Simulation summary

m-HfO2, N_O-C_O, charge 0, spin 1/2, on the O site with 4 Hf at a mean 2.20 Å and the O site with 3 Hf at a mean 2.08 Å, about C1 symmetry, nucleus: O with 3 Hf at 2.02 to 2.14 Å, 3.1 Å from the atom with the most spin by r2SCAN on HSE06 geometries (remark: this charge is never the stable one; in a test radical the isotropic part was over 25% off the all-electron value) => ¹⁷O hyperfine coupling (A_xx + A_yy + A_zz)/3 -5.14 MHz, anisotropic part b of the ¹⁷O hyperfine interaction (A∥ = a_iso + 2b) -1.98 MHz
α-quartz SiO2, Cu_i-N_O, charge +2, spin 1, about C1 symmetry, nucleus: O with 2 Si at 1.63 to 1.67 Å, 3.46 Å from the atom with the most spin by PBEsol on HSE06 geometries => ¹⁷O hyperfine coupling (A_xx + A_yy + A_zz)/3 -10.1 MHz, anisotropic part b of the ¹⁷O hyperfine interaction (A∥ = a_iso + 2b) -2.98 MHz, spin-up minus spin-down electron count in the atom's Voronoi cell 0.033 electrons